Calculated properties

An ordered monolayer of the alcohol C8H18O (R-OH → RO* + H*, R = octyl, H* on a surface anion) on bare α-Al2O3(0001) was studied in rev-vdW-DF2 (remark: not checked against measurements; a small difference, which magnifies errors; at one density or more, protons moved, so the layer isn't quite the equation's product; at one density or more, a surface atom has sunk, which raises the work function, and another form may be as low), where its ΔE per added molecule (2.56 → 3.41 molecules/nm², ΔE < 0 favorable) equals -2.3 eV and its ΔE per added molecule (3.41 → 5.11 molecules/nm², ΔE < 0 favorable) equals -2.2 eV. An inhibitor layer of 1,2-ethanedithiol (bound by ethanedithiol → C2H5S2* + ½ H2) on clean TiN(100) surface (in-plane cell area 1.78 nm²) was studied in r²SCAN+rVV10 (remark: this method missed its lab check on layers' densities and losses; its electronic state is in doubt), where its reaction energy per molecule for raising the grafting density from 3.4 to 3.9 nm⁻² equals -0.77 eV. Within r²SCAN+rVV10 on rev-vdW-DF2 geometries, an ordered monolayer of the sulfonic acid C12H26O3S (R-SO3H → RSO3* + ½ H2, R = dodecyl) on clean Cu(111) (remark: not checked against measurements; a small difference, which magnifies errors) is found to have a ΔE per added molecule (3.64 → 4.55 molecules/nm², ΔE < 0 favorable) of -2.4 eV and a ΔE per added molecule (4.55 → 5.21 molecules/nm², ΔE < 0 favorable) of -1.9 eV. An ordered monolayer of the amine C12H27N (R-NH2 → RNH2*, R = dodecyl) on bare (-111) surface of the monoclinic polymorph of HfO2 was studied in r²SCAN+rVV10 on rev-vdW-DF2 geometries (remark: not checked against measurements; a small difference, which magnifies errors), where its ΔE per added molecule (2.29 → 4.58 molecules/nm², ΔE < 0 favorable) equals -1.7 eV. An ordered monolayer of the carboxylic acid C13H26O2 (R-COOH → RCOO* + ½ H2, R = dodecyl) on clean Co(0001) was studied in rev-vdW-DF2 (remark: not checked against measurements; a small difference, which magnifies errors), where its ΔE per added molecule (3.81 → 4.76 molecules/nm², ΔE < 0 favorable) equals -2.0 eV and its ΔE per added molecule (4.76 → 5.44 molecules/nm², ΔE < 0 favorable) equals -1.7 eV. Within ωB97M-V//r²SCAN+rVV10, an inhibitor layer of phenylphosphonic acid (bound by PhPO3H2 + OH* → PC6H6O3* + H2O) on amorphous SiO2 with 4.1 OH/nm² (in-plane cell area 1.45 nm²) (remark: r2SCAN+rVV10 missed its lab check on layers' densities and losses; one patch of a glass that a learned potential made; the slab has a lower form) is found to have a reaction energy per molecule for raising the grafting density from 0 to 0.7 nm⁻² of -0.93 eV, a reaction energy per molecule for raising the grafting density from 0.7 to 1.4 nm⁻² of -0.86 eV, a reaction energy per molecule for raising the grafting density from 1.4 to 2.1 nm⁻² of -1.40 eV, a reaction energy per molecule for raising the grafting density from 2.1 to 2.8 nm⁻² of -0.60 eV, a reaction energy per molecule for raising the grafting density from 2.8 to 3.4 nm⁻² of -0.50 eV and a reaction energy per molecule for raising the grafting density from 3.4 to 4.1 nm⁻² of -0.12 eV. Within rev-vdW-DF2, an ordered monolayer of the thiol C11H24OS (R-SH → RS* + H*, R = 11-hydroxyundecyl, H* on a surface anion) on pristine Cu2O(111) (remark: not checked against measurements; a non-stoichiometric surface may be more stable; a small difference, which magnifies errors; at one density or more, the molecules pull a cation off the surface, and may etch it; at one density or more, includes a rearrangement of the surface) is found to have a ΔE per added molecule (3.23 → 4.84 molecules/nm², ΔE < 0 favorable) of -2.8 eV. An ordered monolayer of the carboxylic acid C11H5F17O2 (R-COOH → RCOO* + H*, R = 1H,1H,2H,2H-perfluorodecyl, H* on a surface anion) on bare (-111) surface of the monoclinic polymorph of ZrO2 was studied in r²SCAN+rVV10 on rev-vdW-DF2 geometries (remark: not checked against measurements; a small difference, which magnifies errors), where its ΔE per added molecule (2.25 → 3.38 molecules/nm², ΔE < 0 favorable) equals -2.9 eV. An inhibitor layer of butylsilane (bound by SiH3(nBu) → SiC4H11* + ½ H2) on bare W(110) (1.48 nm² cell) was studied in RPBE//r²SCAN+rVV10 (remark: r2SCAN+rVV10 missed its lab check on layers' densities and losses), where its reaction energy per molecule for raising the grafting density from 0 to 0.7 nm⁻² equals -1.50 eV, its reaction energy per molecule for raising the grafting density from 0.7 to 1.3 nm⁻² equals -1.71 eV, its reaction energy per molecule for raising the grafting density from 1.3 to 2 nm⁻² equals -1.41 eV, its reaction energy per molecule for raising the grafting density from 2 to 2.7 nm⁻² equals -1.18 eV, its reaction energy per molecule for raising the grafting density from 2.7 to 3.4 nm⁻² equals -1.75 eV and its reaction energy per molecule for raising the grafting density from 3.4 to 4 nm⁻² equals -2.57 eV. Within rev-vdW-DF2, an ordered monolayer of the thiol C11H24S (R-SH → RS* + H*, R = undecyl, H* on a surface anion) on bare (001) surface of the monoclinic polymorph of WO3 (remark: not checked against measurements; a small difference, which magnifies errors; at one density or more, protons moved, so the layer isn't quite the equation's product) is found to have a ΔE per added molecule (1.84 → 3.69 molecules/nm², ΔE < 0 favorable) of -1.9 eV. Within rev-vdW-DF2//r²SCAN+rVV10, an inhibitor layer of butanethiol (bound by BuSH + OH* → C4H9S* + H2O) on amorphous TiO2 with 4.1 OH/nm² (in-plane cell area 1.46 nm²) (remark: r2SCAN+rVV10 missed its lab check on layers' densities and losses; one patch of a glass that a learned potential made) is found to have a reaction energy per molecule for raising the grafting density from 0 to 0.7 nm⁻² of -0.13 eV, a reaction energy per molecule for raising the grafting density from 0.7 to 1.4 nm⁻² of 0.12 eV and a reaction energy per molecule for raising the grafting density from 1.4 to 2 nm⁻² of 0.04 eV. Within rev-vdW-DF2, an ordered monolayer of the phosphonic acid C6H7O3P (R-PO(OH)2 → RPO3* + H2, R = phenyl) on clean Ru(0001) (remark: not checked against measurements; a small difference, which magnifies errors) is found to have a ΔE per added molecule (3.17 → 3.97 molecules/nm², ΔE < 0 favorable) of -3.1 eV and a ΔE per added molecule (3.97 → 4.54 molecules/nm², ΔE < 0 favorable) of -1.9 eV.